At the rVV10 level, xenon (space group P6_3/mmc) (under biaxial strain of -1.2% in the (0001) plane) shows an energy relative to the unstrained structure of 0.891 meV per atom and an average in-plane normal stress (+ tensile, − compressive) of -0.189 GPa.